Computed values

CaAuPb (F-43m), (331) facet
functional: DFT-r2SCAN
surface energy σ: 0.75 J/m²

WBe12 (I4/mmm), (101) facet
functional: DFT-r2SCAN
surface energy σ: 2.36 J/m²